rev-vdW-DF2 predicts that an ordered monolayer of the carboxylic acid C12H24O2 (R-COOH → RCOO* + H*, R = undecyl, H* on a surface anion) on bare rutile TiO2(110) (3.49 molecules per nm², 2 per cell) (remark: not checked against measurements; sensitive to the slab's thickness) has a per-molecule reaction energy ΔE_r (from the uncoated surface and gaseous reactant, ΔE_r < 0 favorable) of -2.42 eV and an area-normalized reaction energy with respect to the uncoated substrate and the vapor (negative values favorable) of -8.4 eV/nm².
PBEsol on HSE06 geometries gives Sc replacing Hf complexed with F replacing O in HfZrO4 (Pc, monoclinic) (polar orthorhombic phase, Hf and Zr in alternate (001) planes, charge -1, spin 1/2, on the O site with 2 Hf and 1 Zr at a mean 2.11 Å, about C1 symmetry, nucleus: Zr with 7 O at 2.06 to 2.26 Å, 3.52 Å from the atom with the most spin) (remark: not checked against measurements) a ⁹¹Zr nuclear quadrupole coupling constant (NQCC) of -22.0 MHz.
r2SCAN predicts that the F interstitial in Nb (Im-3m, cubic) (energetically preferred site, F with 6 neighboring Nb) has a q_Bader(F) of -0.87 e and a volume of the F atom's Bader basin of 8.4 Å³.
r2SCAN predicts that an O atom (of a hydroxyl; neighbours Ga at 1.93 Å (which has 5 O), Zn at 2.02 Å (5 O), Zn at 2.14 Å (4 O); H at 0.983 Å; 0.98 Å from the defect) at interstitial H (charge +1; as a hydroxyl; nearest metals Zn at 2.3 Å, Ga at 2.6 Å, Ga at 2.6 Å, Zn at 2.6 Å and Zn at 2.7 Å) in amorphous Ga-Zn oxide (Ga:Zn = 1:1) (remark: not checked against measurements; a learned potential made the glass; without the cell's charged background, about 0.2 eV higher per unit of positive charge; with the core hole its sign may differ) has an O 1s binding energy shift in the initial-state approximation, relative to the O mean in the pristine film of 0.63 eV and an O 1s binding energy shift in the initial-state approximation, relative to the same atom without the defect of 1.08 eV.
PBEsol at r2SCAN's lattice predicts that a native Ga interstitial complexed with P replacing N in wurtzite GaN (P6_3mc, hexagonal) (Cs geometry, charge q = +3) has an average P–Ga bond length over 4 bonds to the defect P of 2.264 Å.
rev-vdW-DF2 gives AlCl3 adsorbed on Al-terminated RuAl(100) precovered with 14.9 Al per nm² (1.07 nm² cell) (remark: this method missed its lab check on clean surfaces; the layer is metastable) an adsorption energy (negative values indicate binding) of -1.53 eV and an adsorption energy relative to that on the clean surface (positive = destabilized) of 1.01 eV.
r2SCAN predicts that an O atom (bonded to 2 In and 1 Ga at 1.83 to 2.13 Å) in amorphous indium gallium oxide with an atomic In:Ga ratio of 1:1 (undefected host, quenched structure no. 6) (remark: such values missed their lab check; a learned potential made the glass) has an electric quadrupole coupling constant C_Q of the O-17 nucleus of 4.26 MHz and a η_Q of 0.42.
HSE06-D3(BJ)//r2SCAN+rVV10 gives the reaction Ga* + 3 F* + en(g) → Ga vacancy + GaF3(en)(g) (en = ethylenediamine) at a top Ga atom (originally bonded to 3 F and 2 O) on fluorinated β-Ga2O3(010), with 11.6 F per nm² (1.37 nm² cell) (remark: not checked against measurements; the surface is metastable, as it has a lower form) an energy change of the overall reaction per etched atom of 2.34 eV.
RPBE//rev-vdW-DF2 predicts that the decomposition of SiBrCl2* into SiCl2* and Br* over the Mo/Si-terminated (110) facet of MoSi2 in its tetragonal phase (remark: not checked against measurements) has a reaction energy for separately adsorbed reactants and products of -0.25 eV.
r2SCAN+rVV10 predicts that the band of the bend of OH bonded to Si (the higher in wavenumber of 2 such; one mode per cell) at the reacting site after the step O-HfCl3* + glycol → O-HfCl2(OCH2CH2OH)* + HCl (earlier: HfCl4 binds at O-H and loses Cl as HCl) on α-cristobalite SiO2(101) slab bearing 4.9 single silanols (≡Si-OH) per square nanometer of surface (1.6 nm² per periodic cell) (remark: not checked against measurements; the product may have lower forms) has a surface-normal component of the infrared intensity per cell of 2.2 km/mol.
LAK on r2SCAN geometries predicts that an O atom (bonded to 1 In and 2 Zn; 3.73 Å from the defect) at interstitial H (charge -1; as a hydroxyl; nearest metals Zn at 2.3 Å, In at 2.4 Å, Zn at 2.5 Å, Zn at 2.6 Å and In at 3.1 Å) in amorphous indium zinc oxide with an atomic In:Zn ratio of 1:2 (remark: such values missed their lab check; a learned potential made the glass; it may ionize in a larger cell; metals trap two of the electrons, and in HSE06 such forms are almost never as stable as charge +1; includes a lasting rearrangement of the glass) has an electric quadrupole coupling constant C_Q of the O-17 nucleus of 4.33 MHz.
RPBE on r2SCAN+rVV10 geometries gives single V atom on suspended 1H-MoS2 monolayer with three S-column vacancies surrounding a single ring (remark: the same calculation in r2SCAN+rVV10 missed its lab check) an adsorption energy at the most stable site, relative to the isolated atom (positive = bound) of 4.89 eV, an energy at the top of the pass-through barrier, relative to the atom far from the sheet of -3.12 eV, a most favorable site energy, adatom on the perfect sheet as reference of -2.88 eV and a transition-state energy for passing through the sheet, relative to an adatom on the pristine sheet of -1.11 eV.
HSE06+D3(BJ)//r2SCAN+rVV10 gives a 2-atom Mn cluster on β-Si3N4(10-10) with 4.5 NH2 and 4.5 NH per nm² (unreacted with the surface) (remark: the same calculation in r2SCAN+rVV10 missed its lab check; may include a change of the surface itself) an energy change on going from the flat-lying to the heaped or upright form of 0.26 eV.
r2SCAN on r2SCAN+rVV10 geometries predicts that the reaction Zn-O + H2O → Zn-OH + H-O of one molecule with one Zn-O bond in vitreous ZnSnO3 (for cleavage of an individual 2 Å Zn–O bond chosen for a low-lying transition state, target Zn bearing 4 O, departing O shared by 2 Zn and 1 Sn at 97° and 125° to that bond) (remark: barely checked against measurements; a learned potential made the glass; other bonds change too; probably about 0.2 eV too low, to judge by coupled cluster on molecules; the search is unsure in glasses with a metal; includes the molecule's move from another atom, where it may react more easily) has an activation energy E_a from the lowest-energy pre-reaction state at the bond of 0.49 eV.
HISS gives a substitutional Te dopant complexed with a substitutional Te dopant in diamond cubic Si (Fd-3m, cubic) (total magnetic moment 0 μB for q = +2 and 1 μB for q = +1) (remark: it has rearranged away from the named sites; such barriers missed their lab check, and real ones can be far lower) a Marcus electron-capture barrier, q = +2 of 0.67 eV.
r2SCAN gives N_O near the SiO2/Si3N4 interface (0.3 Å deep in the a-SiO2 layer measured from interface 2, bonded to 2 Si) (remark: one site in one model; the same calculation in HSE06 missed its lab check) an effective correlation energy U for defect charge q = 0 of 1.89 eV.
r2SCAN+rVV10 predicts that the etch reaction PbF2(s) + 2 Hacac(g) → Pb(acac)2(g) + 2 HF(g) of bulk PbF2 (Fm-3m) has an energy change of the overall reaction per etched atom of 2.23 eV.
LAK on r2SCAN geometries gives an O atom (bonded to 2 In and 1 Ga; 2.78 Å from the defect) at interstitial H (charge -1; as a hydroxyl; nearest metals Ga at 2.4 Å, In at 2.8 Å, In at 3.0 Å, In at 3.2 Å and Ga at 3.2 Å) in amorphous oxide with a metal composition of In:Ga:Zn = 3:2:1 (remark: such values missed their lab check; a learned potential made the glass; it may ionize in a larger cell; metals trap two of the electrons, and in HSE06 such forms are almost never as stable as charge +1; includes a lasting rearrangement of the glass) an electric quadrupole coupling constant C_Q of the O-17 nucleus of 5.32 MHz.
DD-PBE0 on HSE06 geometries gives Ti replacing In complexed with C replacing O in cubic In2O3 (charge +2, spin 1/2, on the In site with 6 O at a mean 2.19 Å, about C1 symmetry, nucleus: In with 5 O at 2.09 to 2.18 Å, 3.5 Å from the atom with the most spin) (remark: the isotropic part lacks core polarization) an isotropic hyperfine coupling constant a_iso for ¹¹⁵In of 15.6 MHz and an anisotropic ¹¹⁵In hyperfine interaction constant b (A∥ = a + 2b) of 2.86 MHz.
RPBE//r2SCAN+rVV10 predicts that the reaction H2O(g) → O(surface) + H2(g) on initially bare 4H-SiC(11-20), after adsorbing 22.4 O per nm² (1.07 nm² cell) (remark: r2SCAN+rVV10 missed its lab check on metals; a lower structure may exist; a rebuilt layer, which a real surface needn't reach) has a mean reaction energy between zero coverage and this coverage of -0.69 eV.
r2SCAN gives an O atom (bonded to 1 Ga and 2 Zn at 1.80 to 1.98 Å) in amorphous In-Ga-Zn oxide (In:Ga:Zn = 1:3:2) (defect-free, quenched sample 8) (remark: such values missed their lab check; a learned potential made the glass) an electric quadrupole coupling constant C_Q of the O-17 nucleus of 4.50 MHz and a η_Q of 0.56.
HSE06 (partly with r2SCAN force constants) + T-matrix gives Cl replacing As in ZB GaAs (net charge +2 e) (remark: not checked against measurements; the defect's scattering is probably a little low; a charged defect's resonance can depend on the cell's size; rough, as a distortion around the defect is nearly unstable) a lowest phonon scattering resonance frequency (sharp or broad) from phase-shift analysis of 1.4 THz.
ωB97M-V/SMD//B3LYP-D4 with no outer waters gives [WF4(OH)(H2O)]− in water (six-coordinate octahedral, total spin 1) a HOMO eigenvalue of -7.167 eV, an orbital energy of the possibly diffuse LUMO of 0.800 eV, an implicit solvation energy of -348.4 kJ/mol and a dipole moment about the center of mass of 12.76 D.
r2SCAN+rVV10 gives Cl2 adsorbed on the clean In0.5Ga0.5As(110) surface (0.69 intact molecules per nm²) (remark: the alloy is an ordered stand-in; at best metastable, as a reacted form is lower in r2SCAN+rVV10) a shortest Cl-Ga bond length between adsorbate and surface of 2.36 Å and a largest change in Cl-Cl bond length on adsorption of 0.326 Å.